Relaxed structures from a DFT study of these cases:
- an O dangling bond (backed by one Si) with added F near the interface of SiO2 on the polar faces of 4H-SiC
- an O dangling bond (backed by one Si) near the interface of SiO2 on the polar faces of 4H-SiC

They can include metastable forms and reference structures, such as a clean host or a free molecule. Learned potentials proposed many of the starting structures, and made any amorphous part.

A periodic cell (C91FH7O63Si120, charge -2), relaxed in HSE06:
282
Lattice="11.0972 0 0 -0.4268 11.089 0 -0.8096 0.6209 25.9901" pbc="T T T"
C 4.056 4.629 0.522
C 3.163 7.618 0.643
C 4.932 1.629 0.669
C 0.967 5.294 0.743
C 6.151 6.858 0.721
C 8.27 9.024 0.725
C 10.848 0.106 0.792
C 7.962 1.043 0.752
C 1.884 2.377 0.782
C 10.011 3.047 0.816
C 7.03 3.886 0.798
C 9.184 6.062 0.821
C 0.179 8.284 0.825
C 5.301 9.812 0.803
C 2.315 10.556 0.783
Si 2.749 5.846 1.191
Si 3.625 2.893 1.254
Si 5.732 5.124 1.312
Si 4.871 8.081 1.35
Si 7.031 10.321 1.291
Si 1.456 0.657 1.403
Si 6.594 2.171 1.372
Si 0.604 3.574 1.409
Si 8.736 4.315 1.411
Si 7.851 7.315 1.367
Si 1.893 8.813 1.363
Si 9.978 9.493 1.399
Si 4.032 11.039 1.383
Si 9.631 1.36 1.52
Si -0.228 6.579 1.456
C 2.75 5.838 3.14
C 3.62 2.895 3.177
C 5.726 5.107 3.209
C 7.875 7.313 3.246
C 4.876 8.067 3.23
C 1.905 8.799 3.246
C 7.033 10.309 3.206
C 1.468 0.665 3.276
C 9.601 1.385 3.35
C 6.593 2.148 3.253
C 0.618 3.605 3.281
C 8.734 4.354 3.279
C -0.222 6.566 3.305
C 9.998 9.515 3.276
C 4.035 11.032 3.256
Si 2.34 4.122 3.841
Si 4.448 6.336 3.842
Si 6.171 0.427 3.879
Si 3.185 1.176 3.872
Si 0.21 1.892 3.939
Si 8.297 2.63 3.909
Si 5.309 3.384 3.861
Si 10.444 4.839 3.912
Si 7.436 5.59 3.873
Si 1.496 7.066 3.87
Si 9.58 7.797 3.905
Si 6.592 8.566 3.851
Si 3.607 9.302 3.88
Si 0.619 10.022 3.895
Si 8.725 10.747 3.916
C 2.342 4.122 5.745
C 4.456 6.338 5.739
C 6.593 8.559 5.744
C 6.171 0.417 5.762
C 3.187 1.172 5.765
C 0.202 1.894 5.804
C 8.296 2.631 5.782
C 5.312 3.379 5.754
C 10.442 4.845 5.783
C 7.442 5.591 5.757
C 1.493 7.068 5.759
C 9.585 7.801 5.778
C 3.61 9.3 5.764
C 0.625 10.027 5.778
C 8.725 10.754 5.787
Si 1.486 0.667 6.414
Si 9.58 1.397 6.404
Si 6.586 2.139 6.398
Si 3.612 2.892 6.403
Si 0.638 3.624 6.402
Si 8.727 4.358 6.395
Si 5.732 5.106 6.383
Si 2.765 5.84 6.401
Si -0.219 6.572 6.394
Si 7.868 7.32 6.384
Si 4.887 8.063 6.385
Si 1.911 8.794 6.4
Si 10.013 9.528 6.403
Si 7.015 10.274 6.405
Si 4.039 11.023 6.401
C 1.488 0.672 8.288
C 9.581 1.398 8.266
C 6.581 2.133 8.272
C 3.612 2.888 8.289
C 0.64 3.626 8.27
C 8.732 4.356 8.26
C 5.734 5.107 8.258
C 2.765 5.839 8.286
C -0.215 6.576 8.262
C 7.87 7.324 8.253
C 4.889 8.062 8.268
C 1.913 8.796 8.276
C 10.016 9.534 8.267
C 7.014 10.277 8.279
C 4.037 11.019 8.283
Si 7.874 0.915 8.918
Si 4.878 1.65 8.947
Si 1.909 2.405 8.943
Si 10.033 3.119 8.889
Si 7.008 3.863 8.879
Si 4.042 4.607 8.941
Si 1.059 5.342 8.928
Si 9.161 6.095 8.874
Si 6.166 6.83 8.907
Si 3.192 7.565 8.931
Si 0.202 8.303 8.902
Si 8.303 9.049 8.902
Si 5.31 9.783 8.931
Si 2.336 10.522 8.923
Si -0.655 11.262 8.901
C 10.042 3.107 10.748
C 7.003 3.851 10.73
C 9.16 6.092 10.728
C 7.878 0.918 10.801
C 1.904 2.418 10.835
C 4.053 4.61 10.835
C 1.064 5.34 10.813
C 6.167 6.833 10.784
C 3.196 7.569 10.825
C 0.203 8.304 10.767
C 8.305 9.056 10.771
C 5.308 9.783 10.823
C 2.333 10.524 10.798
C -0.65 11.264 10.764
C 4.867 1.644 10.852
Si 8.732 4.338 11.277
Si 1.475 0.677 11.409
Si 9.607 1.398 11.419
Si 6.589 2.147 11.434
Si 5.789 5.103 11.435
Si -0.234 6.574 11.393
Si 7.883 7.321 11.388
Si 1.897 8.804 11.429
Si 10.022 9.54 11.394
Si 7.023 10.28 11.434
Si 3.601 2.902 11.516
Si 0.601 3.636 11.5
Si 2.772 5.842 11.469
Si 4.905 8.06 11.48
Si 4.019 10.996 11.494
C 8.721 4.266 13.045
C 1.476 0.683 13.248
C -0.228 6.565 13.231
C 7.887 7.333 13.226
C 10.024 9.536 13.241
C 9.615 1.383 13.31
C 6.585 2.134 13.32
C 5.848 5.105 13.299
C 1.885 8.812 13.297
C 7.014 10.291 13.307
C 0.559 3.655 13.43
C 2.797 5.861 13.361
C 4.92 8.061 13.41
C 4.009 10.975 13.413
C 3.597 2.922 13.46
Si 8.329 2.643 13.807
Si 7.719 5.563 13.929
Si 4.569 6.296 13.932
Si 1.433 7.083 13.874
Si 9.598 7.762 13.864
Si 6.677 8.546 13.937
Si 0.603 10.056 13.889
Si 8.746 10.753 13.89
Si 6.157 0.42 13.967
Si 3.146 1.15 13.977
Si 0.216 1.889 13.977
Si 5.375 3.424 13.951
Si 2.25 4.192 14.045
Si 10.201 4.927 13.97
Si 3.553 9.215 14.045
C 8.988 5.441 15.237
H 1.259 7.136 15.322
F 8.416 2.64 15.378
O 9.636 8.108 15.46
O 0.644 10.243 15.527
O 8.706 10.571 15.523
O 6.077 0.465 15.58
O 2.908 1.039 15.594
O 0.413 1.688 15.601
O 5.521 3.618 15.581
O 4.793 6.159 15.561
O 7.03 8.57 15.56
O 2.024 4.471 15.661
O 3.334 8.92 15.661
Si 8.51 9.068 16.109
Si 1.453 0.591 16.233
H 9.1 5.901 16.203
Si 5.21 4.903 16.513
Si 2.417 5.115 17.098
O 2.423 6.731 17.082
Si 3.063 8.222 17.119
Si 6.244 0.721 17.165
O 3.901 4.567 17.404
O 7.449 1.682 17.478
O 6.289 5.266 17.648
O 4.878 1.411 17.749
O 8.731 8.933 17.678
O 4.503 8.126 17.833
O 6.017 10.326 17.814
O 1.266 11.489 17.818
O 2.069 9.074 18.067
O 10.082 1.315 18.158
O 1.542 4.577 18.347
Si 8.75 2.02 18.423
O 8.789 3.701 18.49
Si 5.574 9.017 18.636
O 8.974 6.447 18.695
Si 8.397 7.948 18.907
Si 1.486 10.321 18.924
O 6.784 8.023 19.035
Si 4.583 2.19 19.135
Si 5.925 5.005 19.24
O 3.025 2.591 19.301
O 5.487 3.47 19.411
Si 8.742 4.992 19.421
Si 1.917 3.691 19.659
H 4.892 5.91 19.741
O 0.105 9.996 19.682
O 8.058 1.565 19.889
O 4.901 9.528 20.007
O 7.276 5.179 20.106
O 2.543 10.634 20.148
O 0.592 2.981 20.238
O 9.058 8.574 20.234
O 4.984 1.149 20.3
O 9.818 4.821 20.629
Si 4.088 10.747 20.657
Si 10.075 9.694 20.786
O 2.458 4.662 20.888
Si 8.674 1.179 21.288
Si -0.491 3.572 21.285
O 9.217 10.956 21.312
O 9.605 2.426 21.794
O 1.069 6.706 21.775
O -0.273 9.011 22.073
Si 1.658 5.243 22.17
O 4.543 10.669 22.224
O 7.393 0.936 22.306
O 0.418 4.228 22.498
Si 0.188 7.643 22.751
Si 5.636 11.52 23.076
O 9.979 6.785 23.232
O 2.534 5.498 23.521
O 5.214 1.548 23.865
O 8.827 4.461 24.148
O 1.135 7.933 24.05
O 4.12 3.694 24.258
O 5.074 5.989 24.34
O 3.928 8.177 24.297
O 6.675 8.238 24.318
O 6.14 10.637 24.334
O 2.617 1.585 24.403
O 9.771 2.035 24.374
O 2.387 10.118 24.369
O 8.701 10.378 24.379
O -0.004 11.235 24.372
Si 9.6 5.873 24.494
Si 3.673 5.17 24.619
Si 4.077 2.196 24.772
Si 5.312 7.511 24.845
Si 2.43 8.559 24.78
Si 7.304 9.673 24.86
Si 1.496 11.319 24.932
Si 9.628 11.624 24.919
Si 8.797 3.12 25.081
O -0.094 5.66 25.323
O 7.445 2.143 25.369
O 8.567 6.763 25.383
H 0.992 3.007 25.678
H 6.251 4.494 25.695
H -0.649 8.859 25.721
H 4.464 10.446 25.701

A periodic cell (C91FH7O63Si120, net moment 2 μB), relaxed in HSE06:
282
Lattice="11.0972 0 0 -0.4268 11.089 0 -0.8096 0.6209 25.9901" pbc="T T T"
C 4.066 4.629 0.524
C 3.174 7.619 0.647
C 4.942 1.629 0.669
C 0.977 5.295 0.744
C 6.161 6.858 0.723
C 8.278 9.027 0.723
C 10.857 0.109 0.792
C 7.97 1.043 0.754
C 1.894 2.377 0.782
C 10.02 3.048 0.814
C 7.039 3.887 0.8
C 9.191 6.063 0.824
C 0.189 8.285 0.825
C 5.312 9.812 0.801
C 2.325 10.556 0.781
Si 2.758 5.847 1.192
Si 3.634 2.893 1.254
Si 5.743 5.125 1.314
Si 7.04 10.323 1.293
Si 1.467 0.658 1.402
Si 6.604 2.172 1.372
Si 0.614 3.575 1.408
Si 8.744 4.316 1.412
Si 7.86 7.317 1.367
Si 4.882 8.081 1.351
Si 1.901 8.814 1.363
Si 9.987 9.495 1.399
Si 4.041 11.039 1.381
Si 9.639 1.361 1.521
Si -0.219 6.58 1.456
C 2.758 5.839 3.143
C 3.627 2.896 3.179
C 5.734 5.108 3.213
C 7.883 7.314 3.249
C 4.885 8.068 3.233
C 1.912 8.8 3.248
C 7.041 10.309 3.209
C 1.476 0.665 3.278
C 6.601 2.149 3.255
C 0.626 3.606 3.283
C 8.742 4.354 3.282
C -0.215 6.567 3.307
C 10.005 9.517 3.277
C 4.042 11.033 3.257
C 9.608 1.386 3.352
Si 2.347 4.122 3.839
Si 4.455 6.337 3.84
Si 6.6 8.567 3.85
Si 6.178 0.427 3.877
Si 3.193 1.177 3.87
Si 0.217 1.893 3.937
Si 8.304 2.631 3.908
Si 5.316 3.385 3.86
Si 10.451 4.84 3.91
Si 7.444 5.591 3.871
Si 1.503 7.067 3.868
Si 9.588 7.799 3.903
Si 3.614 9.303 3.877
Si 0.627 10.023 3.892
Si 8.732 10.749 3.914
C 2.348 4.123 5.748
C 4.462 6.338 5.742
C 6.6 8.56 5.748
C 6.177 0.418 5.766
C 3.193 1.173 5.768
C 0.208 1.896 5.808
C 8.302 2.631 5.786
C 5.318 3.38 5.758
C 10.448 4.845 5.787
C 7.449 5.592 5.761
C 1.499 7.068 5.763
C 9.591 7.802 5.782
C 3.616 9.301 5.767
C 0.631 10.028 5.781
C 8.731 10.755 5.791
Si 1.492 0.668 6.408
Si 9.586 1.398 6.399
Si 6.591 2.14 6.394
Si 3.618 2.893 6.398
Si 0.644 3.625 6.398
Si 8.733 4.358 6.391
Si 5.738 5.107 6.379
Si 2.77 5.84 6.396
Si -0.213 6.573 6.389
Si 7.875 7.321 6.38
Si 4.893 8.064 6.379
Si 1.917 8.796 6.394
Si 10.019 9.53 6.399
Si 7.021 10.275 6.4
Si 4.044 11.024 6.395
C 1.492 0.674 8.292
C 9.586 1.399 8.271
C 6.586 2.134 8.277
C 3.617 2.889 8.295
C 0.644 3.627 8.276
C 8.736 4.355 8.266
C 5.74 5.108 8.264
C 2.769 5.84 8.29
C -0.212 6.576 8.268
C 7.875 7.324 8.258
C 4.894 8.063 8.27
C 1.917 8.797 8.279
C 10.021 9.536 8.272
C 7.019 10.278 8.283
C 4.042 11.02 8.286
Si 7.879 0.915 8.911
Si 4.882 1.651 8.94
Si 1.914 2.406 8.936
Si 10.036 3.119 8.883
Si 7.012 3.863 8.874
Si 4.046 4.609 8.934
Si 1.063 5.344 8.921
Si 9.165 6.093 8.866
Si 6.17 6.831 8.898
Si 3.196 7.566 8.922
Si 0.207 8.304 8.894
Si 8.307 9.05 8.894
Si 5.314 9.783 8.922
Si 2.34 10.523 8.915
Si -0.65 11.265 8.894
C 7.006 3.851 10.739
C 9.161 6.085 10.732
C 7.881 0.917 10.807
C 1.909 2.421 10.842
C 10.044 3.107 10.758
C 4.056 4.613 10.842
C 1.065 5.343 10.822
C 6.171 6.835 10.788
C 3.199 7.57 10.824
C 0.205 8.302 10.771
C 8.309 9.056 10.775
C 5.311 9.784 10.823
C 2.334 10.526 10.8
C -0.646 11.269 10.767
C 4.87 1.646 10.857
Si 8.732 4.332 11.269
Si 1.481 0.68 11.403
Si 9.608 1.395 11.412
Si 6.59 2.144 11.427
Si 5.789 5.105 11.419
Si -0.236 6.575 11.378
Si 7.889 7.32 11.37
Si 1.902 8.804 11.416
Si 10.028 9.547 11.373
Si 7.024 10.279 11.425
Si 3.607 2.905 11.51
Si 0.606 3.635 11.484
Si 2.775 5.846 11.461
Si 4.905 8.063 11.468
Si 4.021 10.995 11.482
C 8.722 4.271 13.061
C -0.252 6.576 13.24
C 7.912 7.327 13.229
C 10.035 9.561 13.233
C 1.481 0.692 13.253
C 9.613 1.383 13.326
C 6.59 2.133 13.332
C 5.847 5.111 13.306
C 1.885 8.809 13.29
C 7.019 10.283 13.31
C 0.56 3.657 13.445
C 2.792 5.865 13.363
C 4.922 8.061 13.408
C 4.009 10.974 13.408
C 3.601 2.929 13.469
Si 8.327 2.63 13.802
Si 9.616 7.835 13.814
Si 10.243 4.915 13.913
Si 7.665 5.567 13.862
Si 4.556 6.307 13.934
Si 1.433 7.088 13.881
Si 6.67 8.542 13.939
Si 0.622 10.062 13.878
Si 8.743 10.75 13.891
Si 6.153 0.409 13.954
Si 3.156 1.154 13.971
Si 0.217 1.881 13.984
Si 5.375 3.422 13.959
Si 3.554 9.215 14.038
Si 2.259 4.2 14.053
C 8.961 5.377 15.265
H 1.25 7.137 15.327
F 8.464 2.74 15.387
O 9.584 8.008 15.442
O 0.656 10.226 15.52
O 8.729 10.529 15.527
O 6.076 0.457 15.573
O 2.921 1.037 15.593
O 0.4 1.665 15.622
O 5.546 3.632 15.59
O 4.783 6.163 15.563
O 7.011 8.555 15.566
O 2.007 4.479 15.667
O 3.327 8.926 15.656
Si 8.5 9.023 16.101
Si 1.479 0.569 16.216
H 8.979 5.505 16.338
Si 5.191 4.911 16.518
Si 2.403 5.126 17.102
O 2.418 6.74 17.09
Si 3.057 8.232 17.113
Si 6.159 0.716 17.15
O 3.886 4.564 17.406
O 7.343 1.751 17.459
O 4.805 1.41 17.725
O 6.273 5.276 17.655
O 8.745 8.932 17.671
O 4.504 8.145 17.817
O 6.009 10.363 17.841
O 1.204 11.495 17.815
O 9.977 1.445 17.953
O 2.065 9.094 18.058
O 1.516 4.579 18.339
Si 8.559 2.148 18.409
O 8.736 3.757 18.504
Si 5.552 9.034 18.644
O 8.942 6.468 18.717
Si 8.385 7.982 18.923
Si 1.474 10.326 18.926
O 6.775 8.056 19.036
Si 4.535 2.186 19.125
Si 5.872 5.004 19.24
O 2.983 2.586 19.297
O 5.482 3.447 19.372
Si 8.694 5.053 19.485
Si 1.883 3.697 19.659
H 4.825 5.892 19.736
O 0.069 10.033 19.664
O 8.244 1.429 19.818
O 4.861 9.526 20.005
O 7.217 5.183 20.126
O 2.518 10.656 20.145
O 0.524 2.998 20.195
O 9.048 8.601 20.245
O 4.982 1.139 20.262
O 9.779 4.834 20.653
Si 4.064 10.751 20.664
Si -0.997 9.676 20.822
O 2.441 4.638 20.886
Si 8.705 1.147 21.332
Si -0.508 3.591 21.307
O 9.269 10.956 21.361
O 9.562 2.45 21.776
O 1.071 6.682 21.772
O -0.227 8.986 22.067
O 7.362 0.931 22.227
Si 1.669 5.231 22.186
O 4.524 10.684 22.218
O 0.422 4.21 22.497
Si 0.211 7.617 22.773
Si 5.628 11.521 23.075
O 9.988 6.776 23.232
O 2.546 5.483 23.521
O 5.229 1.561 23.853
O 8.842 4.455 24.139
O 1.16 7.912 24.055
O 4.133 3.695 24.254
O 5.082 5.991 24.335
O 3.943 8.183 24.296
O 6.684 8.242 24.315
O 6.168 10.641 24.304
O 2.635 1.579 24.394
O 9.765 2.027 24.356
O 2.385 10.112 24.36
O 8.715 10.377 24.371
O 0.005 11.245 24.365
Si 9.602 5.869 24.504
Si 3.689 5.168 24.629
Si 4.089 2.198 24.774
Si 5.324 7.512 24.848
Si 2.447 8.559 24.788
Si 7.319 9.671 24.86
Si 1.506 11.319 24.931
Si 9.639 11.625 24.923
Si 8.804 3.118 25.083
O -0.087 5.663 25.323
O 7.453 2.141 25.368
O 8.565 6.758 25.383
H 1.001 3.008 25.678
H 6.261 4.496 25.696
H -0.642 8.861 25.721
H 4.473 10.444 25.699

A periodic cell (C91FH7O63Si120, charge +1, net moment 1 μB), relaxed in HSE06:
282
Lattice="11.0972 0 0 -0.4268 11.089 0 -0.8096 0.6209 25.9901" pbc="T T T"
C 4.069 4.639 0.529
C 4.944 1.64 0.676
C 6.164 6.869 0.729
C 3.177 7.63 0.652
C 8.281 9.037 0.731
C 10.859 0.119 0.8
C 7.972 1.053 0.761
C 1.896 2.389 0.789
C 10.022 3.059 0.822
C 7.042 3.897 0.807
C 0.979 5.306 0.75
C 9.194 6.074 0.832
C 0.191 8.296 0.832
C 5.314 9.823 0.81
C 2.327 10.567 0.787
Si 2.762 5.858 1.194
Si 3.637 2.905 1.257
Si 5.745 5.136 1.317
Si 7.042 10.333 1.297
Si 1.469 0.669 1.405
Si 6.606 2.183 1.376
Si 0.615 3.586 1.412
Si 8.746 4.327 1.418
Si 7.863 7.327 1.372
Si 4.885 8.091 1.354
Si 1.904 8.824 1.365
Si 9.989 9.505 1.403
Si 4.043 11.05 1.385
Si 9.642 1.372 1.526
Si -0.216 6.59 1.461
C 3.63 2.908 3.187
C 5.738 5.119 3.22
C 2.761 5.85 3.15
C 4.888 8.078 3.24
C 7.043 10.321 3.218
C 1.478 0.678 3.284
C 6.604 2.162 3.263
C 0.627 3.618 3.291
C 8.744 4.366 3.292
C -0.212 6.578 3.315
C 7.886 7.325 3.257
C 1.915 8.811 3.254
C 10.008 9.529 3.285
C 4.046 11.045 3.264
C 9.61 1.398 3.361
Si 2.349 4.133 3.841
Si 4.459 6.347 3.842
Si 6.181 0.441 3.879
Si 3.195 1.188 3.87
Si 0.22 1.905 3.94
Si 8.307 2.643 3.913
Si 5.319 3.397 3.862
Si 10.453 4.852 3.914
Si 7.446 5.602 3.875
Si 1.506 7.079 3.869
Si 9.591 7.81 3.905
Si 6.603 8.578 3.852
Si 3.618 9.315 3.877
Si 0.63 10.035 3.892
Si 8.735 10.762 3.918
C 6.181 0.434 5.774
C 3.196 1.185 5.771
C 0.21 1.908 5.816
C 8.305 2.645 5.797
C 5.322 3.392 5.766
C 2.347 4.134 5.758
C 10.449 4.858 5.798
C 7.452 5.604 5.772
C 4.467 6.348 5.751
C 1.501 7.08 5.769
C 9.595 7.815 5.789
C 6.605 8.572 5.755
C 3.621 9.313 5.77
C 0.635 10.04 5.784
C 8.735 10.772 5.8
Si 1.496 0.68 6.404
Si 9.59 1.415 6.406
Si 6.595 2.157 6.4
Si 3.62 2.903 6.395
Si 0.642 3.636 6.403
Si 8.736 4.371 6.396
Si 5.743 5.116 6.383
Si 2.773 5.852 6.392
Si -0.212 6.586 6.39
Si 7.88 7.333 6.381
Si 4.896 8.076 6.375
Si 1.921 8.809 6.389
Si 10.023 9.544 6.394
Si 7.024 10.29 6.398
Si 4.048 11.037 6.392
C 1.497 0.685 8.293
C 9.59 1.42 8.29
C 6.592 2.155 8.296
C 3.62 2.9 8.295
C 0.639 3.637 8.295
C 8.739 4.37 8.283
C 5.748 5.115 8.281
C 2.773 5.852 8.29
C -0.212 6.589 8.279
C 7.881 7.337 8.27
C 4.897 8.077 8.271
C 1.922 8.81 8.277
C 10.025 9.552 8.271
C 7.022 10.294 8.285
C 4.046 11.034 8.288
Si 7.881 0.928 8.913
Si 4.885 1.663 8.937
Si 1.919 2.414 8.928
Si 10.028 3.142 8.908
Si 7.029 3.879 8.897
Si 4.046 4.619 8.924
Si 1.069 5.357 8.914
Si 9.167 6.101 8.876
Si 6.17 6.847 8.89
Si 3.199 7.579 8.913
Si 0.213 8.322 8.882
Si 8.312 9.07 8.883
Si 5.317 9.798 8.917
Si 2.345 10.536 8.909
Si -0.644 11.278 8.889
C 7.885 0.931 10.812
C 1.917 2.425 10.838
C 10.027 3.139 10.819
C 7.034 3.873 10.794
C 4.052 4.62 10.835
C 1.071 5.354 10.819
C 9.165 6.101 10.765
C 6.17 6.851 10.783
C 3.201 7.581 10.821
C 0.213 8.324 10.76
C 8.314 9.082 10.765
C 5.314 9.798 10.823
C 2.341 10.538 10.797
C -0.639 11.282 10.766
C 4.874 1.659 10.86
Si -0.216 6.604 11.349
Si 7.884 7.359 11.335
Si 1.488 0.685 11.398
Si 9.612 1.395 11.411
Si 6.591 2.148 11.429
Si 8.741 4.379 11.363
Si 5.771 5.122 11.39
Si 1.911 8.819 11.408
Si 10.034 9.559 11.365
Si 7.024 10.294 11.421
Si 3.611 2.912 11.506
Si 0.628 3.639 11.462
Si 2.779 5.86 11.452
Si 4.902 8.079 11.46
Si 4.025 11.006 11.48
C 1.487 0.694 13.248
C -0.229 6.605 13.21
C 7.905 7.373 13.19
C 10.043 9.549 13.23
C 9.632 1.352 13.316
C 6.575 2.122 13.33
C 8.717 4.243 13.273
C 5.807 5.118 13.277
C 1.891 8.821 13.285
C 7.019 10.295 13.311
C 0.599 3.64 13.422
C 2.791 5.873 13.36
C 4.918 8.072 13.402
C 4.006 10.978 13.411
C 3.609 2.934 13.474
Si 7.521 5.681 13.743
Si 8.306 2.504 13.83
Si 10.415 4.94 13.813
Si 9.617 7.835 13.81
Si 4.535 6.33 13.935
Si 1.454 7.111 13.88
Si 6.652 8.57 13.936
Si 0.628 10.065 13.879
Si 8.752 10.723 13.896
Si 6.14 0.402 13.967
Si 3.157 1.155 13.977
Si 0.226 1.864 13.983
Si 5.377 3.419 13.963
Si 3.553 9.226 14.045
Si 2.286 4.204 14.059
C 8.865 5.027 14.805
H 1.238 7.143 15.322
F 8.429 2.45 15.416
O 9.551 7.935 15.434
O 0.653 10.231 15.517
O 8.745 10.483 15.523
O 6.077 0.459 15.581
O 2.915 1.042 15.595
O 0.401 1.67 15.618
O 5.59 3.658 15.578
H 8.669 4.347 15.623
O 4.794 6.169 15.551
O 7.003 8.537 15.554
O 1.98 4.492 15.657
O 3.326 8.921 15.655
Si 8.496 8.982 16.105
Si 1.477 0.571 16.227
Si 5.192 4.921 16.52
Si 2.392 5.126 17.104
O 2.414 6.739 17.075
Si 3.055 8.233 17.123
Si 6.14 0.699 17.169
O 3.876 4.551 17.37
O 7.301 1.747 17.508
O 4.774 1.38 17.723
O 6.269 5.286 17.653
O 8.744 8.903 17.669
O 4.5 8.131 17.821
O 6.003 10.339 17.834
O 1.197 11.495 17.82
O 9.943 1.414 17.94
O 2.06 9.098 18.054
O 1.514 4.575 18.338
Si 8.543 2.133 18.431
O 8.737 3.745 18.48
O 8.941 6.453 18.716
Si 5.549 9.019 18.656
Si 8.385 7.964 18.934
Si 1.47 10.325 18.937
O 6.774 8.042 19.041
Si 4.524 2.173 19.122
Si 5.874 4.992 19.243
O 2.977 2.584 19.292
O 5.476 3.436 19.336
Si 8.7 5.036 19.476
Si 1.88 3.694 19.666
H 4.824 5.877 19.738
O 0.063 10.032 19.665
O 8.244 1.431 19.844
O 4.856 9.52 20.009
O 7.222 5.157 20.119
O 2.518 10.655 20.148
O 0.524 2.989 20.197
O 9.05 8.594 20.246
O 4.984 1.135 20.261
O 9.78 4.812 20.645
Si 4.065 10.749 20.674
Si -0.997 9.67 20.83
O 2.441 4.639 20.883
Si -0.503 3.581 21.315
Si 8.71 1.141 21.357
O 9.266 10.946 21.369
O 9.574 2.44 21.793
O 1.074 6.682 21.774
O -0.22 8.985 22.068
O 7.364 0.931 22.245
Si 1.673 5.233 22.188
O 4.527 10.685 22.224
O 0.428 4.21 22.498
Si 0.218 7.617 22.778
Si 5.627 11.522 23.088
O 9.993 6.78 23.236
O 2.551 5.484 23.522
O 5.226 1.563 23.859
O 8.842 4.465 24.146
O 1.168 7.915 24.059
O 4.144 3.703 24.263
O 5.086 6.001 24.341
O 3.949 8.196 24.302
O 6.692 8.248 24.322
O 6.164 10.645 24.32
O 2.634 1.592 24.402
O 9.767 2.038 24.367
O 2.386 10.123 24.365
O 8.715 10.389 24.378
O 0.006 11.253 24.372
Si 9.605 5.877 24.51
Si 3.694 5.176 24.631
Si 4.09 2.207 24.78
Si 2.452 8.569 24.791
Si 5.328 7.521 24.851
Si 7.322 9.678 24.867
Si 1.507 11.33 24.935
Si 9.64 11.635 24.93
Si 8.804 3.128 25.089
O -0.085 5.67 25.331
O 7.452 2.151 25.376
O 8.571 6.768 25.391
H 1.003 3.02 25.685
H 6.264 4.507 25.703
H -0.641 8.871 25.728
H 4.476 10.454 25.707
